DFT results

Crystal, Space group, Theory, Bulk modulus [GPa]
CsFeF6, R-3, r2SCAN, 17
Zr2GeC MAX phase, -, PBEsol, 155
K2CdSi, Cmcm, SevenNet-0 (machine-learned potential), 18
C10H8Br2I2Sb2Pt, P-1, rVV10, 21